hexagonal Sc3O (space group P6_322) ((0001) plane strained biaxially by +0.5%) was studied in PBEsol, where its volume equals 17 Å³/atom. Nb4Mn4Ni4Tl3Ga (space group P-43m) was studied in TM (remark: not the ground state; doubtful), where its volume equals 15 Å³/atom. Within PBEsol, orthorhombic Ti5VSn2O2 (space group Amm2) (under 3 GPa) is found to have a volume of 14 Å³/atom. Within BEEF-vdW, WReS2Te2 (space group Cm) (at 2 GPa) is found to have a volume of 22 Å³/atom.